- Mg3RuRh2Sn3 [P-62m], (10-10) surface, 6.5 Å film: PET-OMat-S (machine-learned potential) γ_surf 1.15 J/m^2
- HfSbSe₄ [C2/m, no. 12], two-dimensional crystal, 4-layer: r2SCAN-L DOS within ~0.2 eV of EF 0.340 states/eV per atom
- Sc₆IrAg₅ [Cmmm, no. 65]: DFT-r2SCAN calculated bandgap energy 0.00 eV
- ScZrBi [I4/mmm, no. 139]: r2SCAN+rVV10 DOS within ~0.4 eV of EF 0.901 states/eV per atom
- SrO3 [Aea2], (100) surface, 17.6 Å film: DFT-r2SCAN electron affinity (EA) 1.47 eV
- TiMoSi [Pnma, no. 62], (001) slab, 4.0 Å thick film: HISS work function 4.57 eV
- Mn₂Ag₂AlS₆ [C2/m, no. 12]: PBEsol+DMFT largest paramagnetic-state d-shell local moment at long times 2.620 μB, largest instantaneous d-shell magnetic moment 2.930 μB
- Pd₅Se₂ [C2/c, no. 15]: DFT-PBEsol lowest zone-center optical phonon frequency (negative if imaginary) 46.78 cm-1
- O1-nickel(IV) oxide [P-3m1, no. 164], Ni-site Sb (Sb_{Ni}), 1 out of 9: PBEsol+SOC calculated widest band gap in the vicinity of the Fermi level 0.749 eV, calculated occupied-unoccupied gap 0.000 eV
- InGa3As2Sb2 [P-4m2]: DFT-HSE06 volume per atom 27.2 A^3/atom
- wurtzite MgS [P63mc], (11-20) surface, 18.1 Å film: DFT-HSE06 γ_surf 0.59 J/m^2
- Ti₄RhCo [P4/mmm, no. 123], neutral Rh vacancy defect (v_{Rh}), 24-atom supercell, referenced to the pure elements: DFT-r2SCAN (remark: doubtful) formation enthalpy 2.96 eV
- Zr4NbC4 [I4/m]: PET-OMat-S (machine-learned potential) lowest zone-center optical phonon frequency (negative if imaginary) 194.9 cm-1
- La₅Sn₃O [P6₃/mcm, no. 193], O-site C (C_{O}), 1 out of 4: TM (remark: doubtful: it includes the strain energy of another functional's geometry) substitutional energy 5.62 eV
- Mg₂AgGaS₄ [I-42m, no. 121], (100) slab, 8.5 Å thick film: DFT-r2SCAN electron affinity (EA) 4.53 eV
- PtPd₄Ni₄ [I4/mmm, no. 139], Ni-site Au (Au_{Ni}), 1 out of 12: r2SCAN+rVV10 DOS within ~0.4 eV of EF 0.914 states/eV per atom, spin polarization near the Fermi level -66.98 %, cell spin magnetic moment 15.69 μB, highest spin magnetic moment among all atomic sites 1.079 μB